Formula  Space group  Theory  Remark  Result
Al2AsSb  Cm, No. 8  MACE-MPA-0 (machine-learned potential)  -  Hill shear modulus 28.43 GPa; isotropic Young's modulus in the Voigt–Reuss–Hill (VRH) scheme 73.91 GPa
NiCo2Fe3  Cmmm, No. 65  MACE-MPA-0 (machine-learned potential)  doubtful: it relaxed to a cell whose proportions differ from the given one's by over 8%  Hill shear modulus 80.02 GPa; isotropic Young's modulus in the Voigt–Reuss–Hill (VRH) scheme 210.9 GPa; Hill-averaged Poisson ratio 0.318; longitudinal wave velocity of the polycrystalline aggregate 6.063 km/s; shear sound speed (polycrystalline) 3.133 km/s; Debye characteristic temperature from elastic data 460.2 K